Calculated properties

r2SCAN+U gives K3NiF6 (I4/m) a theoretical smallest direct gap of 1.42 eV.

PBE0 predicts that MgB2O4 (P21/c) has a theoretical smallest direct gap of 8.10 eV, a D_calc of 2.79 g/cm^3 and a formation energy ΔEcp relative to the most competing phases of 59 meV atom⁻¹.